{"compound": "trigonal Br4 Cl3 S1 Sc3", "space_group": "P3m1, No. 156", "method": "HSE06", "calculated least direct gap [eV]": 3.84, "calculated band gap with spin-orbit coupling [eV]": 3.70, "calculated least direct gap with spin-orbit coupling [eV]": 3.70}
{"compound": "Li3Y2BiSe6", "space_group": "C2/m", "method": "HSE06", "calculated least direct gap [eV]": 3.21, "calculated band gap with spin-orbit coupling [eV]": 2.37, "calculated least direct gap with spin-orbit coupling [eV]": 2.51}